DFT results

crystal  case  method  remark  length of the new Zn-O bond in the product [Å]
GaN(0001):OH/H2O (3:1 over the surface Ga atoms)  reaction O-H* + ZnEt2 → O-ZnEt* + C2H6 (first ligand exchange), A = 1.05 nm² per surface cell  r2SCAN+rVV10  other bonds change too; the polar slab has an unscreened field  2.10